{"formula": "clean bixbyite In₂O₃(111) surface", "case": "N atom (bonded to 2 C and Si, and to In of the surface) of intact adsorbed SiMe3(NMe2), coverage 0.56 per nm²", "xc": "PBEsol ΔSCF on r2SCAN+rVV10 geometries", "remark": "its lab check passed, but had no case like this", "BE(N 1s) relative to E_vac of the surface prior to adsorption (single-line experimental calibration) [eV]": 404.73}
{"formula": "α-cristobalite SiO₂(101) with a single-silanol density of 4.9 nm⁻²", "case": "band of the symmetric C-H stretch of CH3 bonded to C (one mode per cell) at the reacting site after the step O-MoCl4* + BEt3 → O-MoEtCl3* + BEt2Cl (earlier: MoCl5 binds at O-H and loses Cl as HCl), 1.6 nm² cell", "xc": "DFT (PBEsol)", "remark": "not checked against measurements; the product may have lower forms", "surface-normal component of the infrared intensity per cell [km/mol]": 0.3}